Simulation summary

Ba1 In3 Mg1 [I-4m2] by PBEsol -> lowest optical phonon at the zone centre (negative if imaginary) 46.56 cm⁻¹